crystal, symmetry, case, theory, remark, result
Bi2Al4O9, Pbam, "zirconium-on-bismuth substitution, 1 in 4", PBEsol, doubtful: the cell isn't fully relaxed, total spin magnetic moment of the cell 0.582 μB; maximum site-projected spin moment 0.108 μB
CaAu2Zn5, Immm, "neutral gold-on-zinc antisite (10-fold site), 24-atom cell, from the pure elements", PBEsol, -, E_form -0.25 eV
Fe3Co4Al, P4/mmm, "ruthenium-on-cobalt substitution, 1 in 16", SOGGA, doubtful, total spin magnetic moment of the cell 55.32 μB
Ag2ZnSiO4, I-4, "(100)-oriented surface, 12.4 Å film", MS0, doubtful: it includes the strain energy of another functional's geometry, surface energy per unit area 0.79 J/m^2
Ta6NbCo6, R-3m, "(10-11)-oriented surface, 4.2 Å film", PBEsol, -, surface energy per unit area 3.25 J/m^2
Ru3CoRh2Al6, Cmmm, "neutral Ru vacancy (site 1 of 2), 36-atom cell", HISS, -, "near-Fermi-level density of states (DOS, window half-width ≈ 0.4 eV) 0.209 states/eV per atom"
RuSn2, I4/mcm, "cadmium-on-ruthenium substitution, 1 in 8", r²SCAN, -, "near-Fermi-level density of states (DOS, window half-width ≈ 0.4 eV) 0.468 states/eV per atom"
V5MoSi2, P-4m2, "titanium-on-vanadium substitution (site 1 of 2), 1 in 20", r²SCAN, -, "near-Fermi-level density of states (DOS, window half-width ≈ 0.4 eV) 1.023 states/eV per atom"